Computed values

## Al7Cu6Co in P2/m, no. 10
DFT-PBEsol results
bulk modulus: 139 GPa

## C4H8N2O3 in P2_1, no. 4, 3 GPa
vdW-DF3-opt1 results
hole mass (harmonic mean over directions): 2.203 m_e

## Sc8SnPb3N2 in Amm2
DFT-PBEsol results
energy of formation: -1.03 eV/atom

## Cd8Pt in I4/mmm, no. 139
DFT-PBEsol results
remark: doubtful: the cell is unstable against strain in DFT
elastic constant C11: 79.67 GPa
elastic constant C12: 87.70 GPa
elastic constant C13: 64.84 GPa
elastic constant C33: 106.3 GPa
elastic constant C44: -4.61 GPa

## GaAlAsSb in Pmc21
SG4 results
bulk modulus: 61 GPa

## Pd7Sn3 in C2/m, +3% biaxial strain in the (001) plane, other dimensions held
DFT-r2SCAN results
mean distance to the nearest neighbour: 2.717 Å
shortest distance from Sn to its first shell of neighbours: 2.693 Å
longest distance from Sn to its first shell of neighbours: 3.550 Å

## Au2BrI, sheet
HSEsol results
calculated band gap: 1.77 eV

## W2Ir4CuNi in P4/nmm, +3% biaxial strain in the (001) plane
DFT (LDA) results
density of states within about 0.4 eV of the Fermi level: 0.657 states/eV per atom

## WPt4 in I4/m
DFT-PBEsol results
volume: 15.0 Å³/atom

## Li8Sn in I4/mmm
DFT-r2SCAN results
volume: 19.5 Å³/atom

## TiBiO3 in P6_3/mmc, no. 194
DFT-PBEsol results
reflectance at 589 nm: 8.678 %
refractive index at 589 nm: 1.416
extinction coefficient at 589 nm: 0.604
refractive index at 193 nm: 1.844
extinction coefficient at 193 nm: 1.613

## RuAsSe in P2_1, no. 4
B3LYP results
calculated band gap: 2.15 eV

## Cu2AgRu in P2/m, no. 10, in the NiAgCu2 lattice
DFT (LDA) results
calculated band gap: 0.00 eV

## Pt6Hf2B in Fm-3m, no. 225
DFT-HSE06 results
remark: doubtful: it includes the strain energy of another functional's geometry
energy of formation: -0.90 eV/atom

## Ga6Ni2Co3Rh in I4/mmm, no. 139
optPBE-vdW results
density of states within about 0.4 eV of the Fermi level: 0.597 states/eV per atom
spin polarisation near the Fermi level: -5.08 %
largest spin moment on one atom: 0.538 μB

## NbW3Se8 in P-6m2, no. 187
DFT-r2SCAN results
remark: doubtful: it includes the strain energy of another functional's geometry
energy of formation: -0.69 eV/atom

## tellurium hexafluoride in Im-3m, no. 229, 6 GPa
HSE06+D3 results
calculated band gap: 7.40 eV

## LaAsO4 in I41/amd, -1% biaxial strain in the (001) plane
HSEsol results
calculated band gap: 5.96 eV

## CoFe2LuC in P4/mmm, no. 123
r²SCAN+rVV10 results
energy of formation: 0.02 eV/atom

## SnCd3S3Te in Amm2, no. 38
DFT (LDA) results
remark: doubtful: it includes the strain energy of another functional's geometry
energy of formation: -0.42 eV/atom

## YPd5Ge2 in Immm
DFT-PBEsol results
lattice constant a: 3.800 Å
lattice constant b: 7.167 Å
lattice constant c: 9.776 Å
density: 9.559 g/cm³
mean distance to the nearest neighbour: 2.496 Å

## Bi2HfAgTe4 in P2/m, no. 10, 2 GPa
DFT-PBEsol results
lattice constant a: 6.993 Å
lattice constant b: 4.691 Å
density: 9.123 g/cm³
mean distance to the nearest neighbour: 2.936 Å
mean distance from the Hf site to its 6 nearest neighbours: 2.920 Å

## RuMo5 in P4/mmm, no. 123
DFT-PBEsol results
volume: 15.1 Å³/atom

## ZrRuN2 in C2/m, no. 12
DFT-PBEsol results
energy of formation: -0.94 eV/atom

## Cu8Ag in C2/m, no. 12
OFR2 results
remark: doubtful: it includes the strain energy of another functional's geometry
energy of formation: 0.05 eV/atom

## BaBi2PdO5 in P4/mbm
SevenNet-0 (machine-learned potential) results
energy of formation: -1.41 eV/atom

## C22H19NOSe in P1, at 1 GPa
rVV10 results
remark: without LO-TO splitting
top optical phonon: 3133 cm-1

## ordered Hf0.5Zr1.5PbAs in P-6m2, no. 187
DFT-r2SCAN results
energy of formation: -0.76 eV/atom

## AlFeOsTi in F-43m, no. 216
DFT-PBEsol results
density: 10.18 g/cm³
mean distance to the nearest neighbour: 2.572 Å
lattice constant a: 5.939 Å
mean distance from the Os site to its 8 nearest neighbours: 2.572 Å

## C4H4O2 in P-1, at 1 GPa
HSE06+D3 results
calculated band gap: 5.17 eV

## ordered Ba0.25Sr0.75S in P4/mmm, no. 123
SevenNet-l3i5 (machine-learned potential) results
bulk modulus: 45 GPa

## C10H10Br4 in P2_1/c, no. 14, 2 GPa
r²SCAN+D3(BJ) results
lowest optical phonon at the zone centre (negative if imaginary): 35.00 cm⁻¹